Computed values

Sc6As5Te (C2/m), neutral Te-on-As antisite (site 1 of 3), 36-atom cell; WC (remark: doubtful: the average over energy may be far from the value at the Fermi level itself, and can even change the other way); electronic DOS in a window of about ±0.4 eV centered on the Fermi energy: 0.276 states/eV per atom
orthorhombic NiRh4Ca2B4 (Fmmm), Ca-site Zr, 1 in 8; r²SCAN+SOC (remark: doubtful: it includes the strain energy of another functional's geometry); substitution energy E_sub: 0.6 eV
NaAcPo2 (R-3m), (11-20) surface, 4.8 Å film; DFT-PBEsol; calculated direct band gap: 1.914 eV
BaSr2In3, (101) film, about 8 Å thick ({310} on the underlying cubic axes); HSE12s; electronic DOS in a window of about ±0.2 eV centered on the Fermi energy: 0.548 states/eV per atom
tetragonal Ru3Ta2 (I4/mmm), neutral vacant Ru site (next to 6 Ru and 8 Ta), 25-atom cell; DFT-PBEsol; electronic DOS in a window of about ±0.4 eV centered on the Fermi energy: 0.660 states/eV per atom
Ga2AlSb3 (Cmc21), (100) surface, 13.0 Å film; DFT-PBEsol; E_surf: 0.5 J/m^2
tetragonal CaSrGe (P4/nmm), (100) slab, 7.3 Å film; TASK; EA: 1.8 eV
orthorhombic Ga2ZnSr (Cmcm); DFT-PBEsol; electronic DOS in a window of about ±0.2 eV centered on the Fermi energy: 0.366 states/eV per atom; Voigt–Reuss–Hill shear modulus: 27.18 GPa; Young's modulus E in the Hill approximation: 69.36 GPa; Poisson's ratio νH in the Hill approximation: 0.276; polycrystalline longitudinal elastic wave velocity vl: 3.856 km/s; transverse sound velocity vt of the polycrystalline aggregate: 2.146 km/s
orthorhombic MgSiPAs (I212121); PET-MAD-S 1.6 (machine-learned potential); Voigt–Reuss–Hill shear modulus: 33.97 GPa; Young's modulus E in the Hill approximation: 87.03 GPa; Poisson's ratio νH in the Hill approximation: 0.281; polycrystalline longitudinal elastic wave velocity vl: 6.131 km/s; transverse sound velocity vt of the polycrystalline aggregate: 3.385 km/s; θD from the mean sound velocity: 399.8 K
Zr2VSe6 (R-3); r²SCAN+D3(BJ); cell volume per atom: 24 Å^3/atom
monoclinic PtSnHfSe6 (Cm), sheet, 1 layer; HSE06+D3; calculated energy band gap: 1.6 eV
monoclinic InPt2Ba2 (C2/c), (010) slab, 9.3 Å film; r²SCAN+D3(BJ)-ATM; work function Φ: 2.6 eV
triclinic In2ZnS2Se2 (P1), S-site As (site 2 of 2), 1 in 10; DFT-r2SCAN; a-axis length: 5.610 angstrom; lattice parameter b: 5.665 angstrom; cell parameter along the c axis: 6.957 angstrom; average nearest-neighbor distance at the 3-coordinate dopant site: 2.551 angstrom; volumetric strain based on volume per atom: 0.848 %
tetragonal FeLuNO (P4/mmm), (110) slab, 4.6 Å film; DFT-PBEsol; average nearest-neighbour interatomic distance: 2.152 angstrom; height difference between the highest and lowest nuclei in the film: 2.562 angstrom; shortest interatomic distance d_min: 2.150 angstrom
orthorhombic V2TaGe6 (C222); DFT-r2SCAN; E_form: -0.1 eV atom⁻¹
trigonal Al2Rh2Ge (P-3m1); DFT-r2SCAN; electronic DOS in a window of about ±0.4 eV centered on the Fermi energy: 0.388 states/eV per atom
tetragonal AuScBa (P4/nmm); DFT-PBEsol; electronic DOS in a window of about ±0.4 eV centered on the Fermi energy: 1.250 states/eV per atom
triclinic Rb2Sb2SSe3 (P1), Se-site P (site 1 of 3), 1 in 12; DFT-HSE06; calculated width of the largest electronic gap close to EF: 1.261 eV; calculated electronic gap between occupied and empty levels: 0.894 eV; net magnetic moment of the simulation cell (spin only): 1 Bohr magnetons; maximum local spin moment: 0.305 Bohr magnetons
rhombohedral BiLa2S (R-3m); DFT-HSE06; electronic DOS in a window of about ±0.2 eV centered on the Fermi energy: 0.402 states/eV per atom; average electron speed at the Fermi level: 5.755 10⁵ m/s
cubic InNaFr2F6 (Fm-3m), (110) slab, 12.7 Å film; HISS; EA: 1.9 eV
tetragonal RhPdSrGe2 (P4/nmm), neutral N in an interstitial position, 30-atom cell, from the pure elements; PET-OMat-S (machine-learned potential); defect formation energy: 1.0 eV
Ti4AuC2As (P-6m2), (11-20) surface, 7.7 Å film; PET-OMat-S (machine-learned potential); E_surf: 1.9 J/m^2
tetragonal Zn2Ni9Ti (P4/mmm), neutral vacant Ni site (site 3 of 4), 48-atom cell, from the pure elements; vdW-DF2 (remark: doubtful: it includes the strain energy of another functional's geometry); defect formation energy: 0.4 eV
monoclinic ordered SnS1.2Se0.8 (C2/m), sheet, 1 layer; r²SCAN+D3(BJ); EA: 5.2 eV